DFT results

Task: estimate the HSE06 ΔSCF on r²SCAN+rVV10 geometries result for a surface O atom (bonded to 2 H and Ga; donating an H bond to O; 0.1 Å below the adsorbate-free surface's top heavy atom) beside reacted acetylacetone (enol) (split into C5H7O2 (on Ga) and H (on O)) on hydroxylated β-Ga<sub>2</sub>O<sub>3</sub>(010) at a terminal OH coverage of 5.8 nm⁻² and a bridging OH coverage of 5.8 nm⁻² (areal coverage of 0.73 per square nanometer) (remark: its lab check passed, but had no case like this; other products may be lower).
Answer: BE(O 1s) relative to E<sub>vac</sub> of the surface prior to adsorption (single-line experimental calibration) 538.78 eV and ΔE<sub>B</sub>(O 1s) relative to the substrate line 3.02 eV